Simulation summary

Compound & Space group & System & Theory & Remark & Result \\
\hline
N vacancy with added O near the Si3N4/Si(001) interface & - & at a depth of 2.1 Å in amorphous Si3N4 from interface 1 & HSE & one site in one model; this method missed its lab check & isotropic Si-29 hyperfine coupling of the atom with the most spin (charge state 0) -776.0 MHz \\
C vacancy near the SiO2 interface on both polar faces of 4H-SiC (model 3) & - & distance 3.2 Å into the 4H-SiC layer from interface 2, 4H-SiC C-face (000-1) / SiO2, site with 4 bonds to Si & HSE & one site in one model; a metastable level; includes a wider rearrangement of the stack; the carrier is trapped on other atoms nearby; involves a charge that breaks a bond of the interface's own; this method missed its lab check; includes rebonding & vertical level above valence band of 4H-SiC (charge 0 to -1) 3.58 eV; relaxation energy after the vertical transition (charge 0 to -1) 0.62 eV; vertical level above valence band of 4H-SiC (charge -1 to 0) 1.12 eV; relaxation energy after the vertical transition (charge -1 to 0) 1.84 eV; mass-weighted displacement ΔQ between the charge states (0/-1) 9.2 amu^½ Å \\
gaseous GeF2(NH2)2 & - & name: diaminodifluorogermane & binary-encounter-Bethe (BEB) theory on G0W0 levels//ωB97X-D3(BJ) & not checked against measurements & electron energy at the peak of the ionization cross section 92 eV \\
S-covered ZrN(100) at a coverage of 4.8 S atoms/nm², starting from the clean surface & - & reaction 1/2 S2(g) → S(surface), 0.84 nm² supercell & rev-vdW-DF2//r2SCAN+rVV10 & not checked against measurements; a rebuilt layer, which a real surface needn't reach & mean reaction energy (from zero up to this coverage) -2.10 eV; mean reaction energy (from 2.4 per nm² up to this coverage) -2.03 eV \\
bare Si0.5Ge0.5(100), with buckled dimers (p(2×2)) & - & C atom (in C4H10AlO; bonded to 3 H and Al) of reacted AlMe2(OiPr) (split into C4H10AlO (on Ge and Si) and CH3 (on Si)), coverage 0.82 per nm² & PBEsol ΔSCF on r2SCAN+rVV10 geometries & its lab check passed, but had no case like this; one random arrangement of the alloy; other products may be lower & core-level C 1s binding energy (from the vacuum level of the adsorbate-free surface, calibrated to one measured line) 288.84 eV \\
(110) surface of GaP, otherwise clean & - & reaction Ga(CH3)2* → GaCH3* + CH3* (decomposition of an adsorbed fragment; the group's CH3 moves to a surface Ga atom that is bonded to its site, and its Ga atom bonds to a surface Ga atom that is bonded to its site) at two bonded surface atoms (Ga-CH3 and P-Ga(CH3)2), cell area 1.25 nm² & HSE06-D3(BJ)//r2SCAN+rVV10 & its k-points omit Γ, so the gap may be too wide & theoretical gap of the thin slab with its surface states (before the step) 2.39 eV; highest occupied level of the slab (before the step, relative to vacuum) -5.55 eV; lowest unoccupied level of the slab (before the step, relative to vacuum) -3.16 eV; theoretical gap of the thin slab with its surface states (at the transition state) 2.36 eV; theoretical gap of the thin slab with its surface states (with the products adsorbed) 2.36 eV \\
bare CoSi2(111), ending in a Si-Co-Si trilayer & - & ordered monolayer of the amine C12H27N (R-NH2 → RNH2*, R = dodecyl), surface density 5.47 molecules per nm², 2 in each cell & BEEF-vdW on rev-vdW-DF2 geometries & not checked against measurements & work function of the uncoated surface 5.36 eV \\
amorphous InGaZnO4 with 6.9 OH per nm² & - & Cl atom (in Cl2HOSi; bonded to Si; one of 2 alike) of the adsorbed product of the step O-SiCl3* + H2O → O-SiCl2(OH)* + HCl (earlier: SiCl4 binds at O-H and loses Cl as HCl), coverage 0.86 per nm² & PBEsol ΔSCF on r2SCAN+rVV10 geometries & its lab check passed, but had no case like this; one small patch, and a learned potential made the glass; the surface is metastable, as it has a lower form; the product may have lower forms & core-level Cl 2p3/2 binding energy (from the vacuum level of the adsorbate-free surface, calibrated to one measured line) 204.94 eV \\
bare Mo(110) & - & N atom (bonded to 2 C and Hf, and to Mo of the surface) of intact adsorbed HfCp(NMe2)3, coverage 0.89 per nm² & RPBE ΔSCF on r2SCAN+rVV10 geometries & its lab check passed, but had no case like this; partly dissociated, with a bond stretched by over 18% & core-level N 1s binding energy (from the Fermi level, calibrated to one measured line) 398.51 eV \\
amorphous oxide with a metal composition of In:Ga:Zn = 1:4:1 & - & O atom (bonded to 2 In and 2 Ga at 1.87 to 2.33 Å), no defects, quench #5 & r²SCAN & such values missed their lab check; a learned potential made the glass & quadrupole coupling C_Q of ¹⁷O -2.76 MHz; field-gradient asymmetry η 0.60 \\
ordered Mg0.75Cd0.25Te & P-43m & Mo in an interstitial position (Mo_i), chemically ordered alloy, elemental reservoirs (Δμi = 0 for all species) & rev-vdW-DF2 with HSE06 band edges & a lower state may be missing; not checked against measurements & formation energy with Fermi level in mid gap 4.16 eV; most stable charge with Fermi level in mid gap 1 e \\
P42/nmc tetragonal Hf0.5Zr0.5O2 containing 6.25% yttrium and 6.25% tantalum on the metal sites & - & on a (001) polar-phase template at -2% epitaxial strain, in its own energetically favored orientation, one Hf14Zr14Y2Ta2O64 quasirandom configuration & DFT-LDA & the same calculation in r2SCAN+rVV10 missed its lab check & energy relative to the polar Pca21 film 11.6 meV per formula unit \\
Si(001)-(2×1) with all other surface sites capped by Br & - & reaction BH3(g) → BH2* + H* (dissociative adsorption) at the two atoms of one dimer (bare Si and bare Si), 2.36 nm² supercell & rev-vdW-DF2//r2SCAN+rVV10 & r2SCAN+rVV10 missed its lab check on barriers; a higher saddle may lie on the way; the saddle covers only a later part of the step; the saddle covers only part of the step & reverse barrier 0.07 eV \\
the reaction C2H4* → 2 CH2* on Al-terminated NiAl(100) & - & - & harmonic transition-state theory on optB88-vdW//rev-vdW-DF2 & the same calculation in rev-vdW-DF2 missed its lab check on barriers & log10 of the forward rate constant in s⁻¹ (200 °C) -3.1; log10 of the forward rate constant in s⁻¹ (300 °C) -0.2; log10 of the forward rate constant in s⁻¹ (400 °C) 1.8; log10 of the backward rate constant in s⁻¹ (300 °C, per site at unit coverages) -4.8; log10 of the reaction probability per collision from the gas (300 °C) -0.8 \\
wurtzite GaN & P63mc & Ag on Ga's site, charge -1, spin 1/2, about C3v symmetry, nucleus: Ga with 4 N at 1.92 to 1.96 Å, 1.92 Å from the atom with the most spin, mean of 3 alike & PBEsol on HSE06 geometries & the isotropic part lacks core polarization & isotropic ⁶⁹Ga hyperfine coupling a -41.3 MHz; axial ⁶⁹Ga hyperfine coupling b (A∥ = a + 2b) 0.92 MHz \\
amorphous oxide with a metal composition of In:Ga:Zn = 3:2:1 & - & In atom (bonded to 6 O; 3.29 Å from the defect) at an O vacancy with one H 3.5 Å away (charge -1; as H on metal; the missing O was bonded to 1 Ga and 3 Zn; the metals nearest to the vacant site are Zn at 1.5 Å, Ga at 1.7 Å, Zn at 2.0 Å, In at 3.3 Å and Ga at 3.5 Å) & r²SCAN & such values missed their lab check, which had only other elements; a learned potential made the glass; metals trap two of the electrons, and in HSE06 such forms are almost never as stable as charge +1 & quadrupole coupling C_Q of ¹¹⁵In 186 MHz; field-gradient asymmetry η 0.69 \\
aqueous-phase oxidation of Si(SiH3)F2-SiH3 (a model cluster for silicon) by HO2⁻ at the Si-Si bond & - & 1 extra explicit H2O, etchant concentration 1 mol/L, multi-step oxidative route & ωB97M-V/SMD//B3LYP-D4 & this method missed its lab check; with so few waters the separated reactants lie too high, so the etchant seems too reactive & electronic energy of the fourth transition state relative to the separated reactants (2 Si-O bonds form, Si-Si breaks, O-O breaks and H transfer) -87.1 kJ/mol; electronic energy of the product complex relative to the separated reactants -676.6 kJ/mol \\
the second intermediate in the aqueous cleavage of the Si-N bond of SiF3-NHSiH3 (a cluster model of silicon nitride) by F⁻ & - & 6 further explicit waters, etchant at 1 mol/L, associative path; at this point: adduct & ωB97M-V/SMD//B3LYP-D4 & - & Si-N Wiberg bond order (bond to the leaving group) 0.59; intrinsic atomic orbital charge on the central Si 1.94 e; intrinsic atomic orbital charge on the leaving N -1.16 e; Si-O Wiberg bond order (new bond) 0.39 \\
transition state of the gas-phase ligand metathesis of Sn(CH3)4 with BH3 yielding SnH(CH3)3 and BH2CH3 & - & reaction path with 2S+1 = 1 & ωB97X-D3(BJ) & - & magnitude of the imaginary frequency 292 cm-1; Sn-B distance (additional bond between the two reactants) 2.72 Å; Sn-B Mayer bond order (additional bond between the two reactants) 0.15; total Hirshfeld charge on the first reactant's atoms 0.25 e \\
the reactant complex of the gas-phase ligand exchange SiH2ClCH3 + BH3 → SiH3Cl + BH2CH3 & - & singlet & PBE0-D3(BJ)//ωB97X-D3(BJ) & not checked against measurements & enthalpy at 298 K relative to the separated reactants -77.9 kJ/mol \\
perovskite SrTiO3 with 6 Ca for Sr and 6 Zr for Ti in 8 formula units & - & one quasi-random cell, stress-free & r2SCAN+rVV10 & not checked against measurements; the perovskite cell's tilts and polarity may come from its cation order & energy relative to 0.25 perovskite SrTiO3 + 0.75 perovskite CaZrO3 110.1 meV per formula unit \\
the aqueous equilibrium [Hf(OH)4(H2O)2] + C5H9NO2 ⇌ [Hf(C5H9NO2)(OH)4(H2O)] + H2O & - & ligand, in any protonation state: L-prolinate & LC-ωPBE-D3(BJ)/SMD//B3LYP-D4 with no outer waters & not checked against measurements, and ωB97M-V/SMD's mean absolute error on binding constants is 9.3 log units & log10 of the equilibrium constant at 25 °C 3.2 \\
monoclinic HfO2 & P2_1/c & Ti on the Hf site next to Mg on the Hf site (Ti_Hf–Mg_Hf), charge-state-specific ground-state geometry & r²SCAN & not checked against measurements & relaxation volume (charge -2, Fermi level at the valence band top) -1.7 Å³; relaxation volume (charge -2, Fermi level at the conduction band bottom) -3.4 Å³; slope of the formation energy with tensile biaxial strain in the (001) plane (charge -2, Fermi level at the valence band top) 52 meV/%; slope of the formation energy with tensile strain under uniaxial stress along [100] (charge -2, Fermi level at the valence band top) -63 meV/% \\
SiCl2N(CH3)2* → N(CH3)2* + SiCl2* on the Ni/Si-terminated NiSi(010) surface (b < a < c) & - & - & optB88-vdW//rev-vdW-DF2 & the same calculation in rev-vdW-DF2 missed its lab check & activation barrier from the adsorbed reactant 0.52 eV \\